the reaction SiHCl3* → SiHCl2* + Cl* on Co/Si-terminated CoSi(100) precovered with 3.4 CH2CHCH2 per nm², 1.17 nm² cell by r²SCAN+rVV10//rev-vdW-DF2 (remark: not checked against measurements; the layer rearranges into a higher form than its reference, and a lower one may exist; the slab's lower magnetic state isn't used) → ΔE of reaction with adsorbates at infinite separation -0.45 eV
B2H6 adsorbed on bare β-Si3N4(0001), coverage 0.67 per nm², intact by r²SCAN+rVV10 (remark: the surface is metastable, as it has a lower form; at best metastable, as a reacted form is lower in r2SCAN+rVV10) → surface distortion energy 0.12 eV, E(adsorbate in adsorbed geometry) − E(relaxed free adsorbate) 0.14 eV, ΔE_int of the deformed adsorbate and slab -1.09 eV, change in nonlocal dispersion energy on adsorption -0.20 eV
freestanding (110)-oriented rutile TiO₂ (P42/mnm) film 6 cation layers thick, bare 2×1 supercell of 38 Å² with 1 Ce substituting for Ti, dopants at mid-film by r²SCAN+rVV10 (remark: not checked against measurements; the k-mesh can miss a band edge) → IE (higher-E_vac face) 7.77 eV, E_vac − E_VBM at the surface with the lower E_vac 7.34 eV, EA (higher-vacuum-level surface) 5.81 eV, electron affinity (EA) on the lower-vacuum-level side 5.38 eV, computed energy band gap (counting any surface states) 1.96 eV
a-GaZnO (Ga:Zn = 1:1), O atom (bonded to 3 Ga; 2.56 Å from the defect) at interstitial H (charge +1; as a hydroxyl; nearest metals Ga at 2.3 Å, Ga at 2.3 Å, Zn at 2.4 Å, Ga at 2.7 Å and Zn at 3.0 Å) by r²SCAN (remark: such values missed their lab check; a learned potential made the glass; includes a lasting rearrangement of the glass) → C_Q (e²qQ/h) of ¹⁷O 4.58 MHz, asymmetry parameter of the nuclear quadrupole interaction 0.21
reaction Si2Cl6* → 2 SiCl3* on Si-terminated PtSi(011) (axes b < a < c) precovered with 17.7 Pt per nm², in-plane cell area 1.58 nm² by optB88-vdW//rev-vdW-DF2 (remark: the same calculation in rev-vdW-DF2 missed its lab check on clean surfaces' barriers; a lower path, on which other bonds change too, may exist; only an estimate, as no saddle converged; it binds differently on the clean surface; the clean surface's value is doubtful) → ΔΔE_TS (covered − clean, each vs. gas phase) -0.21 eV
amorphous In-Ga oxide (In:Ga = 1:2), Ga atom (bonded to 4 O; 3.90 Å from the defect) at interstitial H (charge +1; as a hydroxyl; nearest metals Ga at 2.5 Å, Ga at 2.6 Å, Ga at 2.8 Å, Ga at 2.9 Å and In at 3.1 Å) by r²SCAN (remark: such values missed their lab check; a learned potential made the glass; includes a lasting rearrangement of the glass) → C_Q (e²qQ/h) of ⁷¹Ga 18.9 MHz, asymmetry parameter of the nuclear quadrupole interaction 0.80
a-InGaO (In:Ga = 2:1), O atom (bonded to 2 In and 1 Ga; 2.80 Å from the defect) at an O vacancy (charge 0; the missing O was bonded to 2 In and 2 Ga; nearest metals Ga at 1.6 Å, In at 2.1 Å, Ga at 2.2 Å, In at 2.4 Å and Ga at 3.4 Å) by r²SCAN (remark: such values missed their lab check; a learned potential made the glass; the structure isn't a minimum in HSE06) → C_Q (e²qQ/h) of ¹⁷O 5.32 MHz, asymmetry parameter of the nuclear quadrupole interaction 0.85
clean (111)-oriented Cu₂O surface, surface Cu atom (bonded to O, and to O of the adsorbate; 0.6 Å below the adsorbate-free surface's top heavy atom) beside intact adsorbed EtOH, surface concentration Γ = 0.81 nm⁻² by r²SCAN on r²SCAN+rVV10 geometries (remark: another termination may be more stable; the surface is metastable, as it has a lower form; includes a rearrangement of the slab) → Bader effective charge of copper in the ground state 0.56 e, net Bader charge of the core-ionized copper atom, core-hole charge included 1.14 e